DFT results

With r2SCAN on HSE06 geometries, we obtain for a fluorine interstitial paired with a fluorine interstitial (F_i–F_i) in 4H-SiC (P63mc) (4H polytype, charge -1, spin 1/2, about Cs symmetry, nucleus: F with 1 Si at 1.70 Å, part of the defect, 2.21 Å from the atom with the most spin, mean of 2 alike) (remark: this charge is never the stable one) a Voronoi atomic spin population ρ of 0.044 electrons.
Calculations on an oxygen interstitial paired with platinum at a substitutional site (O_i–Pt_Si) in Si (charge -1, spin 1/2, about Cs symmetry, nucleus: Si with 1 Pt at 2.34 Å and 3 Si at 2.34 to 2.36 Å, 2.34 Å from the atom with the most spin, mean of 2 alike) with PBEsol on HSE06 geometries (remark: not a gapped ground state in this method; sensitive to the k-mesh) yield a Voronoi atomic spin population ρ of 0.075 electrons.
With DD-PBE0 on HSE06 geometries, we obtain for interstitial Ni in monoclinic HfO2 (P21/c) (charge +3, spin 1/2, about C1 symmetry, nucleus: Hf with 7 O at 2.02 to 2.23 Å and 1 Ni at 2.56 Å, 2.56 Å from the atom with the most spin) a Voronoi atomic spin population ρ of -0.002 electrons.
With DD-PBE0 on HSE06 geometries, we obtain for Fe on Si's site in α-quartz SiO2 (P3221) (charge -1, spin 5/2, about C2 symmetry, nucleus: Fe with 4 O at 1.83 to 1.84 Å, part of the defect and with the most spin) a Voronoi atomic spin population ρ of 4.379 electrons.
Calculations on C on Si's site next to O on N's site in β-Si3N4 (P63/m) (charge 0, spin 1/2, on the N site with 3 Si at a mean 1.73 Å, about Cs symmetry, nucleus: Si with 4 N at 1.73 to 1.78 Å, 2.9 Å from the atom with the most spin, mean of 2 alike) with HSE06 yield a Voronoi atomic spin population ρ of 0.024 electrons, a site-projected net spin of s character (PAW sphere) of 0.005 electrons, a p-orbital spin population in the atom's PAW sphere of 0.008 electrons and a Nd↑ − Nd↓ in the atom's PAW sphere of 0.003 electrons.
With HSE06, we obtain for nitrogen incorporated on the oxygen sublattice paired with carbon incorporated on the oxygen sublattice (N_O–C_O) in sapphire (Al2O3) (charge 0, spin 1/2, about C1 symmetry, nucleus: Al with 5 O at 1.84 to 2.01 Å and 1 N at 1.92 Å, 2.81 Å from the atom with the most spin) a Voronoi atomic spin population ρ of 0.018 electrons, a site-projected net spin of s character (PAW sphere) of 0.007 electrons, a p-orbital spin population in the atom's PAW sphere of 0.008 electrons and a Nd↑ − Nd↓ in the atom's PAW sphere of 0.002 electrons.
Calculations on a vacancy of Ge in zinc-blende SiGe (F-43m) (an ordered alloy, charge -3, spin 1/2, about C2v symmetry, nucleus: Ge with 4 Si at 2.40 to 2.43 Å, 6.51 Å from the atom with the most spin, mean of 2 alike) with PBEsol on HSE06 geometries (remark: a lower, rearranged state exists; the state is in doubt) yield a Voronoi atomic spin population ρ of 0.015 electrons.